{"formula": "a shorted capacitor of wurtzite Al0.67Sc0.33N (0001) between Al(111) electrodes", "case": "8 cation planes thick, ordered alloy with zigzag chains of the rarer cation, fcc Al strained to fit the film, abrupt single-domain model, with 1 N added for each outermost cation at its top interface", "xc": "PBEsol on r²SCAN+rVV10 geometries", "remark": "not checked against measurements; an electrode reconstructed; a band edge is near the Fermi level in r2SCAN+rVV10, so carriers may spill into the film; such voltages were far off in lab checks, mostly with the wrong sign", "built-in voltage (top electron barrier minus bottom, at zero displacement field) [V]": -0.09}